DFT results

| formula | method | remark | calculated Tauc optical gap [eV] | refractive index (633 nm) |
|---|---|---|---|---|
| amorphous Zr-La-O (cation ratio Zr:La = 93:7) | r2SCAN with HSE06's shift | a learned potential made the glass | 5.13 | 2.187 |